Computed values

With optB88-vdW on rev-vdW-DF2 geometries, we obtain for an ordered monolayer of the thiol C7H8S (R-SH → RS* + H*, R = benzyl, H* on a surface anion) on bare monoclinic HfO2(-111) (remark: this kind of calculation missed its lab check; at one density or more, protons moved, so the layer isn't quite the equation's product) a packing density with the lower energy per molecule (2.29 vs. 4.58) of 2.29 molecules/nm².